DFT results

Crystal & Symmetry & System & Theory & Remark & Result & expt. \\
\hline
Ag$_{9}$InBi$_{2}$ & P-6m2, no. 187 & - & optB88-vdW & - & E$_{form}$ 0.16 eV/atom & - \\
antiperovskite Ca$_{3}$PbO & - & +1% strain applied along the [110] axis & AM05 & - & frequency of the lowest Γ-point optical mode (negative values denote imaginary frequencies) 97.98 cm^-1 & - \\
Hf5Al2C3 & R-3m & - & PBEsol & doubtful & D(E) averaged from about 0.2 eV below to about 0.2 eV above E$_{F}$ 0.241 states/eV per atom & - \\
TiWTaC3 & P3m1 & -1% biaxial strain in the (0001) plane & r2SCAN & - & calculated energy gap 0.00 eV & - \\
BaCaAsI & Pmm2, no. 25 & - & PBEsol & - & electron effective mass m* 0.31 m_0 & - \\
HfO$_{2}$ & P4$_{2}$/nmc, no. 137 & under biaxial strain of -3% in the (001) plane, other dimensions fixed & HSE06@PBE & - & calculated energy gap 6.34 eV & unstrained HfO2 (phase not stated): band gap = 5.68 eV (approximate value) \\
Co$_{2}$Ni$_{2}$GeSi$_{3}$ & Pm, no. 6 & ε$_{biax}$ = +2.4% in the (001) plane & GFN1-xTB (tight binding) & - & elastic strain energy 8.841 meV per atom; half-trace of the in-plane stress tensor (compression negative) 3.826 GPa & - \\
Ni$_{3}$Zn$_{3}$Sn$_{2}$ & Pmm2, no. 25 & - & MACE-MPA-0 (machine-learned potential) & - & G$_{H}$ 24.41 GPa; aggregate Young's modulus Y (VRH) 67.44 GPa & - \\